Computed values

Y4MnZn in P-1 / DFT (r2SCAN) / states at the Fermi level per eV per atom of its element (Y 4d) 0.81 / states at the Fermi level per eV per atom of its element (Mn 3d) 0.53 / states at the Fermi level per eV per atom of its element (Zn 3d) 0.009
ScPt2Cu in Pmmm / DFT (r2SCAN) / states at the Fermi level per eV per atom of its element (Sc 3d) 0.28 / states at the Fermi level per eV per atom of its element (Pt 5d) 0.18 / states at the Fermi level per eV per atom of its element (Cu 3d) 0.078
MgHfNi2 in P4/mmm / DFT (r2SCAN) / states at the Fermi level per eV per atom of its element (Hf 5d) 0.65 / states at the Fermi level per eV per atom of its element (Ni 3d) 0.50
SrLaNi4 in F-43m / DFT (r2SCAN) / states at the Fermi level per eV per atom of its element (Sr 4d) 0.28 / states at the Fermi level per eV per atom of its element (La 5d) 0.55 / states at the Fermi level per eV per atom of its element (La 4f) 0.053 / states at the Fermi level per eV per atom of its element (Ni 3d) 0.77